Compound  Space group  Method  Heat of formation [eV/atom]  measured
PtSnTe4  #10  r²SCAN+rVV10  -0.29  -
IrPt2Zn5  I4/mmm  r²SCAN  -0.37  -
SrPaCl6  C2/m  r²SCAN+rVV10  -2.48  -
C5H4BrCl2CuN  #15  r²SCAN+rVV10  -0.16  -
Na3Ce2YSe6  C2/m  r²SCAN+rVV10  -1.96  -
Ba3Au4Al4  #63  r²SCAN  -0.69  -
Rh7Pt3  C2/m  r²SCAN  -0.02  -
InV4Te8  #216  r²SCAN+rVV10  -0.52  -
BaFe2N2  #72  r²SCAN  -0.44  -
Ta2VCo9  #123  r²SCAN  -0.07  -
Ba2NpHfO6  #12  r²SCAN  -3.53  -
V2Ru3  I4/mmm  r²SCAN  -0.23  -
Y5ScZn4  #47  r²SCAN  -0.29  -
La2Al3Ge  #166  r²SCAN  -0.56  -
Ag2Te2Se  C2/m  r²SCAN+rVV10  -0.01  -
Ca2Pd7P4  #31  r²SCAN  -0.82  -
Sr5Ga2Sn5  #12  r²SCAN  -0.62  -
Fe2RuRh9  #123  r²SCAN  -0.06  -
C14H11Cl2N  #4  r²SCAN+rVV10  -0.03  -
LaMnAgSi2  #119  r²SCAN  -0.54  -
BaMg5Ga2  #71  r²SCAN  -0.26  -
Ca2Rh4SnGe3  #115  r²SCAN  -0.75  -
BaMg3Zn2  P6/mmm  r²SCAN  -0.14  -
Fe4CuZn4  #139  r²SCAN  -0.02  -
Na2TlSbF6  #146  r²SCAN  -2.56  -
PdV4S8  #194  r²SCAN  -0.97  -
Be2NpI8  #12  r²SCAN+rVV10  -0.80  -
CsScSe2  #166  r²SCAN+rVV10  -1.86  -
Ca2Cu4InSn3  P-4m2  r²SCAN  -0.32  -
CeS2  P21/c  r²SCAN  -2.06  CeS2 (phase not stated): formation enthalpy -146.3 kcal/mol (298 K)
Mn9Al2Si8O24(OH)8  #2  r²SCAN+U  -2.44  -
Fe2NiIr5  I4/mmm  r²SCAN  -0.07  -